DFT results

Within DD-r2SCAN, the Bi-S pair (Bi(Ge)–S(Ge)) in Ge-I (M_tot = 1 μ_B at q = 0, M_tot = 0 μ_B at q = -1) (remark: it has rearranged away from the named sites; one charge is never the lowest (negative U); from an extrapolated curve; such barriers missed their lab check, and real ones can be far lower) is found to have a classical capture barrier from the configuration-coordinate curves (electron capture at charge 0) of 0.06 eV, a Marcus capture barrier (electron capture at charge 0) of 0.05 eV and a Marcus capture barrier (hole capture at charge -1) of 0.08 eV.